## Al3LiSb2Te2 [P-4m2], temperature: 300
Boltzmann equation in r2SCAN+rVV10 results
isotropically averaged lattice contribution to the thermal conductivity at 300 K (vdW-corrected r2SCAN): 13.8 W/m·K
lowest directional κL at 300 K (r2SCAN, phonon BTE): 5.65 W/m·K
ratio of maximum to minimum directional lattice thermal conductivity at 300 K from the Boltzmann transport equation with the r2SCAN functional: 3.17
mean relative spectral width of the phonon modes at 300 K from Boltzmann transport theory at the r²SCAN level: 0.44 %
r2SCAN BTE coherent share of κ_lat at 300 K: 0.39 %

## AlCu4Zn5 [R-3m]
r2SCAN meta-GGA results
heat of formation: -0.1 eV/atom

## F4MgNa2 [Pbam]
r2SCAN meta-GGA results
density ρ: 2.97 g/cm³
E_coh: 4.39 eV/atom

## HV2 [C222]
DFT (PBEsol) results
density ρ: 6.00 g/cm³
density of states at the Fermi level: 0.68 per eV per atom

## Co4HfMn [F-43m]
DFT (PBEsol) results
minimum eigenvalue of the electron-phonon resistivity tensor ρe-ph at 300 K: 27.53 uOhm cm
average phonon-limited current spin polarization: 65 %
magnitude of the mean spin polarization P of the phonon-limited conductivity: 65 %
highest spin polarisation of the phonon-limited conductivity along any direction: 65 %

## HfO8W3 [P3m1], temperature: 300, grain: 50
Boltzmann equation in r2SCAN+U results
average lattice thermal conductivity at 300 K from the Boltzmann transport equation with r2SCAN+U: 15.51 W/m·K
minimum over directions of the lattice thermal conductivity κl at 300 K from Boltzmann transport using r2SCAN with a Hubbard U correction: 12.03 W/m·K
κL,max/κL,min at 300 K from the r²SCAN+U phonon BTE: 1.43
average frequency-normalised phonon broadening at 300 K from r2SCAN+U Boltzmann transport calculations: 0.77 %
relative contribution of phonon coherences to the lattice thermal conductivity at 300 K (BTE, r2SCAN+U): 1.27 %
orientationally averaged lattice contribution to the thermal conductivity for a crystallite size of 50 nm at 300 K (DFT+U, r2SCAN functional): 6.3 W/m·K

## La2ZnGeC6 [P-6m2]
DFT (PBEsol) results
net magnetic moment μ: 0.0 μ_B/atom

## MgRuSe4 [Pna2_1]
r2SCAN meta-GGA results
heat of formation: -0.7 eV/atom

## GeSe2S8O18F6 [P-1]
G0W0 with the Bethe-Salpeter equation (from r2SCAN) results
computed optical band gap (G0W0-BSE): 3.16 eV
G0W0-BSE energy of the first direct exciton: 3.17 eV
computed excitonic binding energy entering the optical bandgap: 1.54 eV

## CdAs4 [P41212], (100) surface
r2SCAN+rVV10 results
surface energy per unit area: 0.7 J m⁻²

## AsNdO3 [P2_1/m]
r2SCAN+rVV10 results
density ρ: 6.64 g/cm³
E_hull (compound itself excluded from the hull): 18 meV atom⁻¹

## Ga6PdY [P4/mmm]
r2SCAN meta-GGA results
heat of formation: -0.5 eV/atom

## Ga7GeO12 [R-3]
r2SCAN meta-GGA results
computed band gap Eg: 0.0 eV

## Pt2Ga2Al [P-3m1], (02-21) surface
r2SCAN meta-GGA results
work function φ: 4.3 eV

## In3O6Ta2 [P6_3/mcm]
r2SCAN+rVV10 results
density ρ: 7.58 g/cm³
E_hull (compound itself excluded from the hull): 68 meV atom⁻¹
E_coh: 6.03 eV/atom
density of states at the Fermi level: 0.12 per eV per atom

## BaO3Ta(110) [Pm-3m]
r2SCAN+rVV10 results
surface energy per unit area: 1.7 J m⁻²